DFT results

Within perturbation theory (r²SCAN), ordered Sb₂Se₂.₅S₀.₅ (No. 160) (temperature: 600, bands: hse06, carriers: holes, doping: 19) is found to have an electronic permittivity, as AMSET was given it of 21.5.
Within r2SCAN, Cu₃AgP₈ (No. 4) is found to have a net moment of 0.00 μB/atom.